Calculated properties

In<sub>2</sub>BiLaSe<sub>4</sub> (space group P2/m), (10-1) face, top layer a half layer of BiIn, then Se
functional: r2SCAN+rVV10
specific surface energy: 0.37 J/m2

Ga<sub>4</sub>Sr<sub>3</sub>O<sub>9</sub> (space group P-1), (001) face, top layer GaO, then O
functional: DFT-r2SCAN
specific surface energy: 0.94 J/m2